Simulation summary

polar o-Hf$_{0.5}$Zr$_{0.5}$O$_{2}$ with 6.25% of the cations replaced by Ce, lattice-matched to the polar phase's (111) plane under 0% biaxial strain, own minimum-energy orientation, cation disorder from a single Hf$_{15}$Zr$_{15}$Ce$_{2}$O$_{64}$ SQS; HSE06 on r2SCAN+rVV10 geometries (remark: not checked against measurements); HOMO energy relative to the polar Pca2_1 film, anion-aligned: 0.00 eV; ΔE$_{C}$ relative to the polar Pca21 film (aligned at the anions): 0.00 eV
Ti(0001) with a terrace F density of 3.4 per nm², etch step *TiF3 + *F → TiF4(g) (the Ti is an adatom, and takes F from the terrace), periodic surface cell, 1.19 nm² in area; RPBE//r2SCAN+rVV10 (remark: not checked against measurements; a higher saddle may lie on the way; its electronic state is in doubt; r2SCAN+rVV10's magnetism here may be an artefact); activation energy: 0.45 eV; E$_{a}$,rev (from the adsorbed products): 0.15 eV; E$_{a}$,overall (largest rise from any state to a later one, incl. desorption): 2.69 eV
clean Ru(0001) surface, C atom (bonded to 3 C and Ru; one of 3 alike) of intact adsorbed (2,4-dimethylpentadienyl)(ethylcyclopentadienyl)ruthenium, coverage 0.99 × 10¹⁴ cm⁻²; r2SCAN ΔSCF on r2SCAN+rVV10 geometries (remark: not checked against measurements; partly dissociated, with a bond stretched by over 18%); core-level C 1s binding-energy shift (relative to C bonded to 3 C and Ru in gaseous Ru(EtCp)(dmpd), 1.43, 1.43, 1.50 and 2.15 Å from its heavy neighbours, after adding the adsorbate-free surface's work function): -0.36 eV; initial-state part of the C 1s shift (relative to C bonded to 3 C and Ru in gaseous Ru(EtCp)(dmpd), 1.43, 1.43, 1.50 and 2.15 Å from its heavy neighbours, after adding the adsorbate-free surface's work function): 1.99 eV; final-state (screening) part of the C 1s shift (relative to C bonded to 3 C and Ru in gaseous Ru(EtCp)(dmpd), 1.43, 1.43, 1.50 and 2.15 Å from its heavy neighbours, after adding the adsorbate-free surface's work function): -2.35 eV
V_O defect in the Pt(111)–m-HfO$_{2}$(010)–Pt(111) sandwich, within the monoclinic HfO$_{2}$ layer, d = 4.5 Å from the electrode's outermost plane, interface 2, 3 Hf neighbours, 9.4×10¹³ cm^-2; HSE06 (remark: one site in one model; includes a wider rearrangement of the stack; run without spin; only its sign was checked against measurements); ΔSBH for electrons (positive = increase in effective work function): -0.41 eV
interstitial O in amorphous In-Ga-Zn oxide (In:Ga:Zn = 1:3:6), at a site where it rests at charge 0 as a peroxide ion, with O bonded to Ga at 2.25 Å, In at 2.27 Å, and O bonded to Ga at 1.92 Å, Zn at 2.03 Å, Zn at 2.27 Å, Fermi level at the conduction band minimum, against ½O2; HSE06 (relaxed in HSE06) (remark: a learned potential made the glass; not checked against measurements, and a related check on crystals missed; one site in one model); ΔE$_{f}$ (charge 0): 0.82 eV; ΔE$_{f}$ (charge -1): 0.16 eV; ΔE$_{f}$ (charge -2): -1.07 eV
anatase TiO2 in I41/amd, Ga on Ti's site, with the pure elements as reservoirs; r2SCAN with HSE06 band edges (remark: not checked against measurements); defect formation energy with E$_{F}$ halfway between the VBM and CBM: 5.30 eV; preferred defect charge q with the electron chemical potential at mid-gap: -1 e
Dy$_{2}$O$_{3}$ (dysprosium oxide) in Ia$\bar{3}$, no. 206, As$_{\mathrm{i}}$; HSE06 (remark: a lower state may be missing; the host's gap may be too narrow; this method missed its lab check; 4f levels left out); transition level ε(3+/1+) measured from the VBM: 2.86 eV; transition level ε(3+/1+) measured down from the CBM: 2.61 eV; transition level ε(1+/1−) measured from the VBM: 3.54 eV; transition level ε(1+/1−) measured down from the CBM: 1.93 eV; transition level ε(1−/3−) measured from the VBM: 4.01 eV; transition level ε(1−/3−) measured down from the CBM: 1.46 eV
In-Ga-Zn oxide (amorphous, 10:1:1 metal atomic ratio), In atom (bonded to 6 O; 3.27 Å from the defect) at interstitial H (charge +1; as a hydroxyl; nearest metals In at 2.6 Å, In at 2.7 Å, In at 2.7 Å, Ga at 2.9 Å and In at 3.0 Å); r2SCAN (remark: such values missed their lab check, which had only other elements; a learned potential made the glass); ¹¹⁵In quadrupolar coupling constant C_Q: 224 MHz; electric field gradient asymmetry parameter: 0.32
a-InGaZnO$_{4}$ obtained at a quenching rate of 270 K ps⁻¹, In atom (bonded to 6 O at 2.13 to 2.33 Å), sample 7, generated by quenching, no defect introduced; HSE06 on r2SCAN geometries (remark: such values missed their lab check, which had only other elements; a learned potential made the glass); ¹¹⁵In quadrupolar coupling constant C_Q: -194 MHz
SiCO glass without hydrogen (carbon content 9 at.%, represented by Si$_{42}$C$_{10}$O$_{64}$), reaction Si-C + HF → Si-F + H-C of one molecule with one Si-C bond, one 1.97 Å bond chosen for a low-energy saddle point, first shell 2 O + 2 C around the attacked Si and 4 Si around the leaving C, whose remaining bonds make angles of 84°, 104° and 129° with that bond; r2SCAN+rVV10 (remark: barely checked against measurements; the glass is a bond-switching model; probably about 0.2 eV too low, to judge by coupled cluster on molecules); ΔE‡ (relative to the separated gas molecule and glass): 0.72 eV; E$_{a}$ (from the molecule's lowest state next to the bond): 1.29 eV
the gas-phase dissociative ionization e⁻ + GaEt2Cl → GaEt2 + Cl⁺ + 2 e⁻; CCSD(T)//ωB97X-D3(BJ) (remark: not checked against measurements); thermochemical threshold at 0 K: 17.64 eV
gaseous AlMe3(C2H4)⁺, doublet, cation of: (ethylene)trimethylaluminium; ωB97X-D3(BJ); highest methyl ligand spin population (Hirshfeld): 0.75; Hirshfeld spin population on the ethylene ligand: 0.01
TiHF⁻(g) → TiF(g) + H⁻(g); ωB97M-V//ωB97X-D3(BJ) (remark: not checked against measurements; a ground state's spin is unsure; spin-contaminated); energy change on dissociation at 0 K: 2.76 eV
symmetric cleavage of gas-phase Si$_{2}$Br$_{6}$ to give SiBr$_{3}$ + SiBr$_{3}$, parent molecule: hexabromodisilane; r2SCAN-D4//ωB97X-D3(BJ) (remark: not checked against measurements); bond dissociation energy (BDE) at 0 K: 2.83 eV
RhSi (rhodium silicide) in Pnma, no. 62, O trapped at a vacancy of Rh, O coordinated by 3 Si; r2SCAN (remark: not checked against measurements); binding energy of interstitial oxygen to the vacancy excluding ZPE (positive for attraction): 2.93 eV; ZPE-corrected binding energy of interstitial oxygen to the vacancy (positive for attraction): 2.93 eV
gas-phase reaction Si(OMe)3(SMe) → Si(OMe)3 + SMe; a collision-limit estimate on ωB97M-V//PBE0-D3(BJ) (remark: not checked against measurements); log10 of the upper limit to the high-pressure-limit rate constant (s⁻¹) at 200 °C: -24.8; log10 of the upper limit to the high-pressure-limit rate constant (s⁻¹) at 300 °C: -17.2; log10 of the upper limit to the high-pressure-limit rate constant (s⁻¹) at 400 °C: -11.9